DFT results

transition-state theory on r2SCAN+rVV10 run on a-SiO2 with an OH site density of 4.1 sites/nm², MoCl5 adsorbed on a full inhibitor layer of (3-aminopropyl)triethoxysilane (bound by APTES + H* → SiC7H18NO2* + C2H6O; 1.4 per nm²), less one molecule per cell,, 1.45 nm² cell, gas at 10 Pa (remark: not checked against measurements; one patch of a glass that a learned potential made; the slab has a lower form; with estimated vibrations) finished: log₁₀ of the equilibrium fractional surface coverage of the undissociated molecule at 400 °C, reactions excluded = -2.8